Simulation summary

Within LDA, AgBiPI (R3m) is found to have a ΔHf of -0.1 eV atom⁻¹.
Within GGA-PBEsol, AlBN2 (R3m) (-0.5% uniaxial strain along [0001]) is found to have a mean lateral strain ε_lat of 0.084 %.
Within GGA-PBEsol, Ga3PAs2 (P63mc) is found to have a cell parameter a of 3.936 Å, a c lattice constant of 19.47 Å, a density ρ of 4.958 g/cm3 and an average distance from each atom to its closest neighbor of 2.401 Å.
Within HSE06@PBE, Ag5PS4Cl2 (Amm2) is found to have a calculated Eg (direct) of 2.826 eV.
HfMo5N6 (C2/m) was studied in GGA-PBEsol, where its density of states N(E) averaged over approximately EF ± 0.4 eV equals 0.371 states/eV per atom.
MnSnTe3 (R3) was studied in GGA-PBE, where its cell volume per atom equals 29 Å^3/atom.
NiRu (R-3m) was studied in GGA-PBEsol, where its density ρ equals 11.02 g/cm3, its average distance from each atom to its closest neighbor equals 2.555 Å, its cell parameter a equals 2.590 Å, its c lattice constant equals 12.43 Å and its mean Ru-site bond distance (CN = 12) equals 2.573 Å.
Within GGA-PBEsol, Li2SrTa2Se7 (I4/mmm) is found to have a density of states N(E) averaged over approximately EF ± 0.4 eV of 0.256 states/eV per atom.
TiO2(B) (C2/m) (+3% biaxial strain in the (001) plane) was studied in PET-OMat-S (machine-learned potential), where its strain energy equals 21.14 meV per atom and its mean in-plane stress σ∥ (positive = tensile) equals 8.641 GPa.
Within HSE06+D3(BJ), a sheet of BiSbN2F2 (on the lattice of BiAsN2F2) is found to have an EA of 4.1 eV.
Within r²SCAN, AuAlGa (F-43m) is found to have a wavenumber of the lowest-lying optical phonon at the Brillouin zone centre (negative if imaginary) of 158.8 cm^-1.
KSrZrNbO6 (F-43m) was studied in r²SCAN, where its ΔHf equals -3.2 eV atom⁻¹.